We ran r2SCAN+rVV10 on the reaction Ge-H* + ZrCl4 → Ge-ZrCl3* + HCl (ligand exchange on a hydrogen-ended surface) on H-saturated Ge(100)-(2×1) dimer surface, one H per dimer atom (1.28 nm² surface cell) and found that its ZPE(TS) − ZPE(adsorbed state) is -0.06 eV, its zero-point vibrational contribution to the energy of the activated complex, relative to the separated reactants is -0.05 eV, its zero-point vibrational contribution to ΔE_ads in the pre-reaction state is 0.01 eV and its ZPE correction to the reaction energy, separated reactants → separated products is -0.04 eV. When the reaction O-InMe2* + H2O2 → O-InMe(OMe)* + H2O (oxidant's insertion; following O-H* + InMe3 → O-InMe2* + CH4; the grafted In is bonded to one O and one OH of the surface) on (101) surface of α-cristobalite SiO2 with 4.9 Q³ silanols per nm² (1.63 nm² supercell) is calculated with r2SCAN+rVV10 (remark: other bonds change too), the ZPE contribution to E_a (from the adsorbed state) is -0.10 eV, the zero-point correction to E_TS − E(separated reactants) is -0.01 eV and the ZPE correction to the reaction energy from separated reactants to separated products is 0.00 eV. We ran r2SCAN+rVV10 on the reaction N-AlEt2* + N2H4 → N-AlEt(NHNH2)* + C2H6 (co-reactant's ligand exchange; following N-H* + AlEt3 → N-AlEt2* + C2H6; the grafted Al is bonded to one N and two NH2 of the surface) on β-Si3N4(0001) surface with 6.0 NH2/nm² and 6.0 NH/nm² (1.50 nm² supercell) and found that its ZPE contribution to E_a (from the adsorbed state) is -0.07 eV, its zero-point correction to E_TS − E(separated reactants) is -0.06 eV, its ΔZPE_ads (pre-reaction state) is 0.02 eV and its ZPE correction to the reaction energy from separated reactants to separated products is 0.00 eV.